Calculated properties

Hf$_2$MoGa (space group P4/mmm); r2SCAN; states at Fermi level with spin-orbit coupling: 0.53 per eV per atom
Co$_3$AlSi$_5$ (space group C2/c); r2SCAN; reflectance (450 nm): 32 %; reflectance (550 nm): 31 %; reflectance (633 nm): 48 %; reflectance (650 nm): 52 %